Compound  Space group  System  Functional  net magnetization [Bohr magnetons per atom]
Fe3Co2  I4/mmm  (001) surface, 21.1 Å film  DFT-HSE06  2.61
KCrS2  P-3m1  (10-10) surface, 6.2 Å film  DFT-PBEsol  0.75
tetragonal FeCo5  P4/mmm  -  PBEsol+SOC  1.74
orthorhombic VSnS4  Pmn21  -  BEEF-vdW  0.15